{"compound": "single Ti adatom on the Cu(110) surface", "method": "transition-state theory on RPBE with r2SCAN+rVV10's prefactor", "remark": "the same calculation in r2SCAN+rVV10 missed its lab check on barriers; the adatom is metastable, as it's lower once it enters or rearranges the surface; the prefactor is assumed, and may be tenfold off", "exchange rate per path with a surface atom at 25 °C [s⁻¹]": 9.5e+10}
{"compound": "single Mo adatom on the Mo_0.75Cu_0.25 surface alloy on Mo(110) (alloyed in the top layer only)", "method": "transition-state theory on PBEsol with r2SCAN+rVV10's prefactor", "remark": "not checked against measurements; the added element's arrangement is assumed; the prefactor is assumed, and may be tenfold off", "exchange rate per path with a surface atom at 25 °C [s⁻¹]": 2.6e-05, "exchange rate per path with a surface atom at 100 °C [s⁻¹]": 0.064, "exchange rate per path with a surface atom at 250 °C [s⁻¹]": 480, "exchange rate per path with a surface atom at 400 °C [s⁻¹]": 66000}